DFT results

PBE+D3 predicts that an Al-on-Si substitution (Al_{Si}) (site 1 of 4) in trigonal SnSi4C5 (P3m1, trigonal) (1 out of 16) (remark: doubtful: it includes the strain energy of another functional's geometry) has a substitution energy of 0.99 eV. MACE-MPA-0 (machine-learned potential) predicts that Nb substituting for Hf in Hf2CO (R-3m) (1 in 14) has a substitution energy of 1.31 eV. PBE predicts that In substituting for Ga (14-fold site) in Li2RhPtGa4 (R-3m) (under +2% of biaxial strain in the (0001) plane ({111} on the underlying cubic axes), 1 in 16) has a substitution energy of 0.34 eV. PET-OMAD-S (machine-learned potential) gives a Pt-on-Ru substitution (Pt_{Ru}) in tetragonal lanthanum ruthenium silicide (LaRu2Si2) (I4/mmm, tetragonal) (1 out of 10) a substitution energy of -0.92 eV. r2SCAN+rVV10 gives Al substituting for Sc in InScGa2O6 (R3) (1 in 4) a substitution energy of 1.67 eV. PET-MAD-S 1.6 (machine-learned potential) gives a Zn-on-Al substitution (Zn_{Al}) (next to 3 Al, 3 Cu, 3 Ni and 1 Pt) in rhombohedral intermetallic PtNiCuAl3 (R3m, rhombohedral) (1 out of 12) a substitution energy of 0.71 eV. PBE predicts that an As-on-Te substitution (As_{Te}) (next to 6 Ge) in trigonal Ge2SbAuTe5 (P3m1, trigonal) (1 out of 20) has a substitution energy of 0.37 eV. MACE-MPA-0 (machine-learned potential) gives a B-on-C substitution (B_{C}) (site 2 of 3) in hexagonal tin carbide (SnC) (P63mc, hexagonal) (1 out of 24) a substitution energy of -0.59 eV. LDA predicts that a Sc-on-Y substitution (Sc_{Y}) (site 2 of 2) in cubic yttrium oxide (Ia-3, cubic) (1 out of 16) (remark: doubtful: it includes the strain energy of another functional's geometry) has a substitution energy of 0.29 eV. LDA predicts that a Si-on-Al substitution (Si_{Al}) in triclinic AlGa3PAs3 (P1, triclinic) (1 out of 4) (remark: doubtful: it includes the strain energy of another functional's geometry) has a substitution energy of 1.65 eV. LDA gives Ge substituting for Si in CaMnSi (P4/nmm) (1 in 8) (remark: doubtful: it includes the strain energy of another functional's geometry) a substitution energy of 0.06 eV. LDA predicts that a Si-on-Ga substitution (Si_{Ga}) in cubic aluminum gallium phosphide (AlGa3P4) (P-43m, cubic) (1 out of 12) has a substitution energy of 1.28 eV. PBE+D3 gives a Sn-on-Bi substitution (Sn_{Bi}) in rhombohedral sodium bismuth hydride (NaBiH6) (R-3, rhombohedral) (1 out of 4) (remark: doubtful: it includes the strain energy of another functional's geometry) a substitution energy of -0.60 eV. r2SCAN gives a La-on-Ti substitution (La_{Ti}) in 1T-titanium diselenide (1 out of 9) (remark: doubtful: it includes the strain energy of another functional's geometry) a substitution energy of 0.11 eV. PET-MAD-S 1.6 (machine-learned potential) predicts that Ag at a substitutional site (Ag_{Au}) in body-centered cubic gold (1 out of 32) has a substitution energy of -0.04 eV. r2SCAN predicts that a F-on-O substitution (F_{O}) in baddeleyite-type TaNO (1 out of 8) has a substitution energy of 0.68 eV.